Q: What does r²SCAN give for MgNiSi (#63)?
A: The enthalpy of formation is -0.42 eV/atom.

Task: estimate the r2SCANh result for Li4CuAlSe4 (#23).
Answer: enthalpy of formation -1.14 eV/atom

Task: estimate the GGA-PBE result for FeCo2Si2 (I4/mmm).
Answer: enthalpy of formation -0.13 eV/atom

Task: estimate the r2SCAN+rVV10 result for MnNiPbBi (P3m1).
Answer: enthalpy of formation 0.02 eV/atom

Q: What does HSE give for ZnAlPSe (#26)?
A: The enthalpy of formation is -0.76 eV/atom.

Task: estimate the r2SCAN+U result for LiV2O4 (#74).
Answer: enthalpy of formation -2.49 eV/atom

Task: estimate the r²SCAN result for Ti2VAu (#225).
Answer: enthalpy of formation -0.18 eV/atom

Q: What does r2SCAN0 give for HeCs2SiF6 (#139)?
A: The enthalpy of formation is -3.12 eV/atom.

Q: What does r2SCAN+rVV10 give for Cs3Bi2Br9 (Cm)?
A: The enthalpy of formation is -1.40 eV/atom.

Q: What does r2SCANh give for Cu8B24S13 (#1)?
A: The enthalpy of formation is -0.36 eV/atom.

Q: What does GGA-PBE give for CsPb (#221)?
A: The enthalpy of formation is 0.14 eV/atom.

Q: What does r2SCANh give for KCuTh(CN2)3 (P63)?
A: The enthalpy of formation is -0.51 eV/atom.